Calculated properties

| crystal | system | method | remark | shortest distance from the molecule's N to the surface's Hf [Å] | shortest distance from the molecule's Hf to the surface's O [Å] | height of the precursor's Hf above the undisturbed layer's top heavy atom [Å] | net Bader charge of the adsorbed molecule [e] |
|---|---|---|---|---|---|---|---|
| clean amorphous HfO2 | tetrakis(dimethylamido)hafnium adsorbed on a full inhibitor layer of butanethiol (bound by BuSH → C4H9S* + H*; 0.8 per nm²), 1.19 nm² cell | r2SCAN+rVV10 | one patch of a glass that a learned potential made | 2.28 | 2.21 | -0.4 | 0.13 |